First-principles data

ScW (space group Cmmm) / DFT (r2SCAN) / formation energy per atom: 0.35 eV atom⁻¹